## nickel dioxide [Pnnm, No. 58]
r2SCAN+U results
magnetization M: 0.0 Bohr magnetons per atom